First-principles data

r2SCAN+rVV10 shifted to the HSE06 gap run on C21H15ClO2S (space group P-1) finished: n (λ = 589 nm, E at 34° to a) = 1.73, b-axis refractive index at 589 nm = 1.91, RI at 589 nm (29° from the c axis) = 2.28
r2SCAN+rVV10 shifted to the HSE06 gap run on C10H24CdCl2N4S2 (space group P-1) finished: refractive index at 589 nm in a direction 37° from the b axis = 1.62, RI at 589 nm (52° from the c axis) = 1.65, n (λ = 589 nm, E at 24° to a) = 1.90